With r²SCAN, we obtain for the (001) surface of AgSiTeO6 in C2/c (ending in half a plane of Ag over 3 O, from the bulk band edges) an E_vac − E_CBM of 6.09 eV.

Calculations on a (010)-oriented surface of Cu₃Ag₃P₂S₈ in #1 (outermost layer S, subsurface Cu₂S, from the bulk band edges) with HSE yield an E_vac − E_CBM of 3.71 eV.

Calculations on the (100) surface of half-Heusler ScNiSb in F-43m (ending in Ni over ScSb, from the bulk band edges) with r²SCAN yield an E_vac − E_CBM of 3.40 eV.

With HSE, we obtain for a (100)-oriented surface of PbCl2-type CaF₂ (outermost layer F, subsurface F and 2 Ca, from the bulk band edges) an E_vac − E_CBM of -0.22 eV.

With r²SCAN+rVV10, we obtain for a (010)-oriented surface of InAsSe₃ in #36 (outermost layer Se, subsurface Se and As, from the bulk band edges) an E_vac − E_CBM of 4.71 eV.

Calculations on a (112̄0)-oriented surface of AlBiO₃ in #160 (outermost layer O, subsurface BiAlO, from the bulk band edges) with r²SCAN yield an E_vac − E_CBM of 3.14 eV.

With HSE, we obtain for a (101̄1)-oriented surface of CdBa₂B₆O₁₂ in #148 (outermost layer O, subsurface O, from the bulk band edges) an E_vac − E_CBM of 1.61 eV.

Calculations on a (011̄)-oriented surface of C₁₀H₁₂CdN₄O₄ in #2 (outermost layer H, subsurface N, H, H, CNH (out of CONH), C, H, 2 C (out of C₃O), 2 H, C₃O, CON (out of CONH), H and N, from the bulk band edges) with HSE yield an E_vac − E_CBM of 0.89 eV.

With HSE, we obtain for the (10-1) surface of KYGeS4 in P21 (ending in Y over S, from the bulk band edges) an E_vac − E_CBM of 2.49 eV.

Calculations on a (111̄)-oriented surface of ordered BeSnAs₀.₅P₁.₅ in #5 (outermost layer P, subsurface Sn, from the bulk band edges) with HSE yield an E_vac − E_CBM of 4.04 eV.

With HSE, we obtain for the (001) surface of Ga2GeTe in I-42d (ending in half a plane of Ga over GeTe, from the bulk band edges) an E_vac − E_CBM of 3.59 eV.

Calculations on a (102)-oriented surface of AlAg₂BS₄ in #82 (outermost layer 2 S, subsurface Ag₂AlBS, from the bulk band edges) with r²SCAN yield an E_vac − E_CBM of 3.59 eV.